Computed values

Task: estimate the HSE06-D3(BJ)//r2SCAN+rVV10 with a CCSD(T) cluster correction result for the etch step (*O)3Si(NH2) + HF(g) + H2O(g) → (*O)2SiF(NH2) + *OH + H2O(g) (HF breaking the Si-O back bond, with H2O as the proton's relay) on single-silanol-terminated (101) surface of α-cristobalite SiO2 with a hydroxyl density of 4.9 nm⁻² (1.63 nm² cell) (remark: r2SCAN+rVV10 missed its lab check on barriers; a better way to the gas may need less; a proton is already shared or passed in the adsorbed state; other bonds change too).
Answer: overall energy barrier (largest increase from any state to a subsequent one, including desorption) 1.74 eV

Task: estimate the HSE06-D3(BJ)//r2SCAN+rVV10 result for the etch step (*F)2(*O)(*OH)2AlF → the surface without it + AlF3(g) (AlF3 leaving; once the site has reacted with 3 HF) on pristine α-Al2O3(1-102) (1.22 nm² cell) (remark: not checked against measurements; it's only for a move to another site; other bonds change too; the saddle may be that of another motion).
Answer: overall energy barrier (largest increase from any state to a subsequent one, including desorption) 4.24 eV